Simulation summary

When a nanosheet of ordered InTe0.5Se0.5 is calculated with r²SCAN (remark: doubtful), the ionization energy is 5.7 eV. When Be1 Mg1 Te4 [P21/c] is calculated with PET-OMAD-S (machine-learned potential), the lowest optical phonon at the zone centre (negative if imaginary) is 54.65 cm⁻¹. When ordered In0.5Ga0.25Al0.25N [Cm] is calculated with r2SCAN+D3(BJ) (remark: doubtful: it includes the strain energy of another functional's geometry), the formation energy is -0.6 eV per atom. When Fe1 Mn3 Ni12 [P4/mmm] (+4.5% biaxial strain in the (001) plane) is calculated with SevenNet-l3i5 (machine-learned potential), the volume is 12 Å³ per atom. When a nanosheet of S1 Se1 Ti1 is calculated with HSEsol (remark: doubtful), the ionization energy is 6.8 eV. When Ti2RhAl3 [Pmm2] is calculated with GGA-PBEsol, the density is 5.155 g/cm³, the mean distance to the nearest neighbour is 2.710 Å, the lattice constant a is 3.802 Å, the lattice constant b is 3.956 Å, the lattice constant c is 11.98 Å and the mean distance from the Rh site to its 12 nearest neighbours is 2.749 Å. When Au1 Cu3 O1 S1 [R3m] is calculated with r²SCAN, the hole mass (harmonic mean over directions) is 0.532 m_e. We ran optB88-vdW on B1 N1 [P63/mmc] (+1.2% biaxial strain in the (0001) plane) and found that its electron effective mass is 0.50 electron masses. We ran PBE+D3 on Al2 Bi1 La1 O6 [P4/nbm] (remark: doubtful: it includes the strain energy of another functional's geometry) and found that its formation energy is -2.7 eV per atom. When Al2 Ga1 N6 Sc3 [Pmm2] is calculated with GGA-PBEsol, the formation energy is -1.4 eV per atom. When Hf1 Ni6 Ta1 [P-6m2] (+1% biaxial strain in the (11-20) plane) is calculated with GGA-PBEsol, the lattice constant a is 5.159 Å, the lattice constant c is 4.293 Å, the density is 12.05 g/cm³, the mean distance to the nearest neighbour is 2.487 Å, the shortest distance from Ta to its first shell of neighbours is 2.547 Å and the longest distance from Ta to its first shell of neighbours is 2.633 Å. When MoVTe2Se2 [P3m1] (+0.5% biaxial strain in the (0001) plane) is calculated with rev-vdW-DF2, the volume is 23 Å³ per atom.